Computed values

crystal  symmetry  case  method  result
LiLa2AgO2Se2  P-4m2  -  HSE06 hybrid DFT  energy of formation -2.41 eV/atom
FeCo3Zn4  P4/mmm  +1.5% biaxial strain in the (001) plane  SevenNet-0 (machine-learned potential)  energy relative to the unstrained cell 2.567 meV/atom; mean in-plane stress, positive in tension 2.048 GPa